Formula, Space group, Method, Cell volume per atom [Å^3/atom]
CdPbS2, P4/mmm, PBEsol, 20.7